{"formula": "CuPt₅Si", "sg": "P4/mmm, #123", "xc": "r2SCAN", "shear modulus G [GPa]": 75.3, "Young's modulus [GPa]": 204, "Poisson ratio": 0.35, "volumetric mass density [g/cm3]": 16.9, "K [GPa]": 230, "A_U": 0.49}
{"formula": "Ti2SeS3", "sg": "Pm", "xc": "r2SCAN+rVV10", "shear modulus G [GPa]": 27.5, "Young's modulus [GPa]": 67.0, "Poisson ratio": 0.22, "volumetric mass density [g/cm3]": 3.74, "K [GPa]": 32.0, "A_U": 3.4}
{"formula": "VUO₅", "sg": "Pbcm, #57", "xc": "r2SCAN+U", "shear modulus G [GPa]": 68.7, "Young's modulus [GPa]": 181, "Poisson ratio": 0.32, "volumetric mass density [g/cm3]": 6.63, "K [GPa]": 162, "A_U": 2.3, "experiment": "density = 6.71 g/cm³ (single crystal, X-ray diffraction)"}
{"formula": "C₁₆H₁₈CuN₄O₁₂", "sg": "P1̄, #2", "xc": "r2SCAN+rVV10", "shear modulus G [GPa]": 12.3, "Young's modulus [GPa]": 32.2, "Poisson ratio": 0.30, "volumetric mass density [g/cm3]": 1.95, "K [GPa]": 19.8, "A_U": 8.5}